According to r2SCAN+rVV10, In-substituted polar orthorhombic HfO2 with In on 6.25% of cation sites and 1.56% of the O sites vacant to compensate it ((111) film at -2% biaxial strain, one quasi-random Hf30In2O63 cell) has a density of 10.500 g/cm^3 and an effective polar phonon frequency of 320 1/cm. At the rev-vdW-DF2 level, solid Ti(C10H19BN)Cl3 (molecular crystal, space group P21/c, 4 formula units per primitive cell) shows a density of 1.468 g/cm^3 and a unique-axis lattice constant of 17.089 angstrom. According to r2SCAN+rVV10, monoclinic (P21/c) HfO2 with Nd on 12.5% of the cation sites and compensating vacancies on 3.12% of the O sites (stress-free, one quasi-random Hf28Nd4O62 cell) has a density of 9.624 g/cm^3 and an effective polar phonon frequency of 326 1/cm. According to DFT (PBEsol), a-Ru20Al80 (melt-quenched) (remark: a learned potential made the glass) has a density of 4.43 g/cm^3.